First-principles data

crystal	system	functional	remark	ΔE_sw (switching barrier) [meV per formula unit]
AlN in the wurtzite structure	biaxially strained (+2%) (0001) film, coherent polarization reversal through the layered hexagonal phase	PBEsol	not checked against measurements	250.1